First-principles data

hybrid DFT (HSE06) gives an O vacancy in amorphous In2O3 (mean over 13 sites with 3 In around the O site) (remark: a learned potential made the glass; not checked against measurements) a lowest single-step vacancy migration energy, charge state +2 of 0.70 eV.

hybrid DFT (HSE06) gives interstitial O near the interface of SiO2 on Si0.75Ge0.25(110) strained to Si (1.8 Å into the Si0.75Ge0.25 from interface 1, bonded to 2 Si at charge 0, bonded to 2 Si at charge -2) (remark: one site in one model; one charge is only metastable; this method missed its lab check; includes rebonding) a defect level above the Si₀.₇₅Ge₀.₂₅ VBM for a change of charge from -2 to -1 with atoms frozen in the initial-state geometry of 0.72 eV, a Franck-Condon shift in the final state of the -2 → -1 charge transition of 0.53 eV and a ΔQ (-1/-2) of 4.7 amu^½ Å.

DD-r2SCAN predicts that a nearest-neighbor Hf_Si–Si_N pair in β-silicon nitride (No. 176) (lowest formation energy configuration for each q) (remark: not checked against measurements) has a charge-state -2 relaxation volume, Fermi level pinned to the valence band edge of 14.7 Å^3 and a relaxation volume (charge state -2, electron reservoir at the CBM) of 10.1 Å^3.

PW6B95-D3(BJ)//ωB97X-D3(BJ) gives Ti(CH₃)Cl₃ + CH₃OH → Ti(CH₃O)(CH₃)Cl₂ + HCl (gas-phase protonolysis) (remark: the same calculation in ωB97M-V missed its lab check on transition metals' reaction enthalpies) a Δ_rH(298 K) of -7.1 kJ mol⁻¹.